Measurements on NH4Br (cubic, Pm-3m) find a refractive index of 1.7108 (single crystal, at 589.3 nm, 298 K). Measurements on NH4Br (solid, Pm-3m) find an electronic permittivity of 2.9. We ran r²SCAN+rVV10 shifted to the HSE06 gap on delta-NH4Br and found that its refractive index at long wavelengths is 1.74, its electronic permittivity is 3.01, its refractive index at 589 nm is 1.76, its Abbe number is 40, its onset of direct absorption at 1 per μm is 5.59 eV and its computed onset above band gap is 0.09 eV. When KNaZnO2 [C2/c] is calculated with r²SCAN shifted to the HSE06 gap, the refractive index at long wavelengths is 1.72, the electronic permittivity is 2.96, the refractive index at 589 nm is 1.76, the birefringence at long wavelengths is 0.067, the birefringence at 589 nm is 0.070 and the Abbe number is 22. When Ca2NbVO6 [P-1] is calculated with r²SCAN+U shifted to the HSE06 gap, the refractive index at long wavelengths is 2.20, the electronic permittivity is 4.83, the refractive index at 589 nm is 2.30, the birefringence at long wavelengths is 0.036, the birefringence at 589 nm is 0.052 and the onset of direct absorption at 1 per μm is 2.99 eV. We ran r²SCAN+rVV10 shifted to the HSE06 gap on C17H15ClO2 [P21] and found that its refractive index at long wavelengths is 1.93, its electronic permittivity is 3.72, its refractive index at 589 nm is 2.11, its birefringence at long wavelengths is 0.631, its birefringence at 589 nm is 0.973 and its onset of direct absorption at 1 per μm is 2.76 eV.